a-In-Ga-Zn-O (In:Ga:Zn = 3:1:1) containing an H_i defect, 168-atom supercell, sample 1, E_F at the CBM, referenced to ½H₂ | r²SCAN (remark: a learned potential made the glass; the activation energy is too high, to judge by measurements) | E_f + E_m (lowest formation energy, long-range migration barrier), q = +1: -0.12 eV
interstitial H in amorphous In-Ga-Zn oxide (In:Ga:Zn = 4:1:1), 174-atom sample no. 7, Fermi level at the conduction band minimum, against ½H2 | HSE (remark: a learned potential made the glass; the activation energy is too high, to judge by measurements; corrected for the glass's own relaxation) | E_f + E_m (lowest formation energy, long-range migration barrier), q = +1: -0.12 eV
interstitial H in amorphous InGaZnO4 of low density (5.53 g/cm³), 168-atom sample no. 8, Fermi level at the conduction band minimum, against ½H2 | r²SCAN (remark: a learned potential made the glass; the activation energy is too high, to judge by measurements) | E_f + E_m (lowest formation energy, long-range migration barrier), q = +1: 0.26 eV
interstitial H in amorphous In-Zn oxide (In:Zn = 2:1), 168-atom sample no. 2, Fermi level at the conduction band minimum, against ½H2 | HSE06 (relaxed in HSE06) (remark: a learned potential made the glass; the activation energy is too high, to judge by measurements) | E_f + E_m (lowest formation energy, long-range migration barrier), q = +1: -0.18 eV
oxygen vacancy in 2:1:1 amorphous In-Ga-Zn oxide (In:Ga:Zn cation ratio), 171-atom supercell, sample 6, E_F at the CBM, referenced to ½O₂ | DD-PBE0 (remark: a learned potential made the glass; not checked against measurements) | E_f + E_m (lowest formation energy, long-range migration barrier), q = +2: 3.71 eV
interstitial H in amorphous In-Ga-Zn oxide (In:Ga:Zn = 2:1:3), 162-atom sample no. 6, Fermi level at the conduction band minimum, against ½H2 | HSE (remark: a learned potential made the glass; the activation energy is too high, to judge by measurements) | E_f + E_m (lowest formation energy, long-range migration barrier), q = +1: 0.10 eV
V_O defect in amorphous In-Ga oxide, In/Ga = 1/1, 180-atom supercell, sample 4, E_F at the CBM, referenced to ½O₂ | r²SCAN (remark: a learned potential made the glass; not checked against measurements; corrected for the glass's own relaxation) | E_f + E_m (lowest formation energy, long-range migration barrier), q = +2: 3.25 eV
interstitial H in amorphous Ga-Zn-O with an Ga/Zn atomic ratio of 1/1, 162-atom supercell, sample 7, E_F at the CBM, referenced to ½H₂ | HSE (remark: a learned potential made the glass; the activation energy is too high, to judge by measurements) | E_f + E_m (lowest formation energy, long-range migration barrier), q = +1: 0.92 eV
oxygen vacancy in 5:1:3 amorphous In-Ga-Zn oxide (In:Ga:Zn cation ratio), 168-atom supercell, sample 6, E_F at the CBM, referenced to ½O₂ | DD-PBE0 (remark: a learned potential made the glass; not checked against measurements) | E_f + E_m (lowest formation energy, long-range migration barrier), q = +2: 3.29 eV
an O vacancy in amorphous Ga-Zn oxide (Ga:Zn = 5:1), 174-atom sample no. 4, Fermi level at the conduction band minimum, against ½O2 | r²SCAN (remark: a learned potential made the glass; not checked against measurements) | E_f + E_m (lowest formation energy, long-range migration barrier), q = +2: 5.04 eV
a-In-Ga-Zn-O (In:Ga:Zn = 2:3:1) containing an H_i defect, 174-atom supercell, sample 6, E_F at the CBM, referenced to ½H₂ | DD-PBE0 (remark: a learned potential made the glass; the activation energy is too high, to judge by measurements) | E_f + E_m (lowest formation energy, long-range migration barrier), q = +1: 0.91 eV
a-In-Ga-Zn-O (In:Ga:Zn = 1:3:6) containing an H_i defect, 154-atom supercell, sample 7, E_F at the CBM, referenced to ½H₂ | HSE (remark: a learned potential made the glass; the activation energy is too high, to judge by measurements) | E_f + E_m (lowest formation energy, long-range migration barrier), q = +1: 0.63 eV